First-principles data

formula, space group, case, functional, result, expt.
AsSe2, C2/m, -, r²SCAN+D4, D_calc 5.14 g cm⁻³; formation energy with respect to competing phases 40 meV/atom, -
Mg₇NiTa₁₆O₄₈, No. 69, (100) face, DFT (r2SCAN), surface energy 1.26 J/m^2, -
Ca₇Zr₈Sb(BO₃)₁₆, No. 2, (111) face, DFT (r2SCAN), surface energy 0.72 J/m^2, -
PtS2, R-3m, -, HSE06+D3, formation energy -0.40 eV atom⁻¹, PtS2 (P-3m1): formation enthalpy = -108.8 kJ/mol